Calculated properties

formula & case & functional & remark & result \\
\hline
gas-phase protolysis SiH(N(CH3)2)3 + HBr → SiBr(N(CH3)2)3 + H2 & - & PW6B95-D3(BJ)//ωB97X-D3(BJ) & the same calculation in ωB97M-V missed its lab check on activation energies & Δ‡H at 298 K (singlet PES, referenced to separated reactants) 84.4 kJ/mol \\
HfCl$_3$F + HCl → HfCl$_4$ + HF (gas-phase protonolysis) & - & PW6B95-D3(BJ)//ωB97X-D3(BJ) & the same calculation in ωB97M-V missed its lab check on activation energies & Δ‡H at 298 K (singlet PES, referenced to separated reactants) 21.8 kJ/mol \\
gas-phase protolysis MgCp2 + HI → MgCpI + CpH & - & PBE0-D3(BJ)//ωB97X-D3(BJ) & the same calculation in ωB97M-V missed its lab check on activation energies & Δ‡H at 298 K (singlet PES, referenced to separated reactants) 15.7 kJ/mol \\
metathesis reaction NbI$_5$ + SiCl$_4$ → NbClI$_4$ + SiCl$_3$I in the gas phase & - & ωB97M-V//ωB97X-D3(BJ) & not checked against measurements & Δ‡H at 298 K (singlet PES, referenced to separated reactants) 97.3 kJ/mol \\
bimolecular gas-phase abstraction step H + IrH(PF$_3$)$_4$ → Ir(PF$_3$)$_4$ + H$_2$ & - & r²SCAN-D4//ωB97X-D3(BJ) & the same calculation in ωB97M-V missed its lab check on activation energies; strong spin-orbit coupling is left out & 298 K activation enthalpy for the doublet channel measured from the separated-reactant asymptote -15.6 kJ/mol \\
gas-phase silylation Ti(CH3)2Cp2 + SiH4 → Ti(SiH3)(CH3)2Cp + CpH & - & ωB97M-V//ωB97X-D3(BJ) & not checked against measurements; part of the path wasn't followed, so the barrier may be higher & Δ‡H at 298 K (singlet PES, referenced to separated reactants) 215.6 kJ/mol \\
the gas-phase oxidative addition TaHCp2 + NH3 → TaH2(NH2)Cp2 & - & ωB97M-V//ωB97X-D3(BJ) & this method missed its lab check on activation energies; strong spin-orbit coupling is left out & Δ‡H at 298 K (singlet PES, referenced to separated reactants) 34.0 kJ/mol \\
gas-phase oxidative addition IrCp + HI → IrHCpI & - & ωB97M-V//ωB97X-D3(BJ) & this method missed its lab check on activation energies; strong spin-orbit coupling is left out & enthalpy of activation at 298 K (triplet pathway, from separated reactants) -102.4 kJ/mol \\
the gas-phase oxidative addition IrCl3 + CH3CH2I → Ir(C2H5)Cl3I & - & PBE0-D3(BJ)//ωB97X-D3(BJ) & the same calculation in ωB97M-V missed its lab check on activation energies; strong spin-orbit coupling is left out; backside and radical paths weren't searched & enthalpy of activation at 298 K (triplet pathway, from separated reactants) -1.0 kJ/mol \\
SiH$_3$N(CH$_3$)$_2$ + CH$_3$CH(CH$_3$)OH → SiH$_3$OCH(CH$_3$)$_2$ + HN(CH$_3$)$_2$ (gas-phase protonolysis) & - & r²SCAN-D4//ωB97X-D3(BJ) & the same calculation in ωB97M-V missed its lab check on activation energies & Δ‡H at 298 K (singlet PES, referenced to separated reactants) 39.1 kJ/mol \\
metathesis reaction MoI$_4$(g) + SiH$_3$N(CH$_3$)$_2$(g) → Mo(N(CH$_3$)$_2$)I3(g) + SiH$_3$I(g) & - & PW6B95-D3(BJ)//ωB97X-D3(BJ) & not checked against measurements & enthalpy of activation at 298 K (triplet pathway, from separated reactants) 18.4 kJ/mol \\
TaI$_5$ + CH$_3$CH$_2$OH → Ta(CH$_3$CH$_2$O)I$_4$ + HI (gas-phase protonolysis) & - & ωB97M-V//ωB97X-D3(BJ) & this method missed its lab check on activation energies & Δ‡H at 298 K (singlet PES, referenced to separated reactants) -13.2 kJ/mol \\
vapor-phase oxidative addition (OA) step CoCl$_2$ + SiH$_2$Cl$_2$ → Co(SiH$_2$Cl)Cl$_3$ & - & ωB97M-V//ωB97X-D3(BJ) & this method missed its lab check on activation energies & activation enthalpy at 298 K (from separated reactants, sextet path) 402.0 kJ/mol \\
metathesis reaction SiH$_3$N(CH$_3$)$_2$ + SnCl$_4$ → SiH$_2$ClN(CH$_3$)$_2$ + SnHCl$_3$ in the gas phase & - & CCSD(T)//ωB97X-D3(BJ) & not checked against measurements; its basis overbinds saddles with such heavy atoms, so the barrier is probably too low & Δ‡H at 298 K (singlet PES, referenced to separated reactants) 89.5 kJ/mol \\
Rh(Me-amd)(CO)$_2$ + CH$_4$ → RhH(Me-amd)(CH$_3$)(CO)$_2$ (oxidative addition, gas phase) & Me-amd: N,N'-dimethylacetamidinate & PBE0-D3(BJ)//ωB97X-D3(BJ) & the same calculation in ωB97M-V missed its lab check on activation energies & Δ‡H at 298 K (singlet PES, referenced to separated reactants) 158.7 kJ/mol \\
gas-phase abstraction Pt(CH3)2(cod) + O → Pt(CH2)(CH3)(cod) + OH & cod: 1,5-cyclooctadiene & ωB97M-V//ωB97X-D3(BJ) & this method missed its lab check on activation energies & enthalpy of activation at 298 K (triplet pathway, from separated reactants) -5.2 kJ/mol \\